Computed values

[PET-MAD-S 1.6+D3(BJ) (machine-learned potential)] trigonal BaCd2P2 (P-3m1): volume = 25 Å³ per atom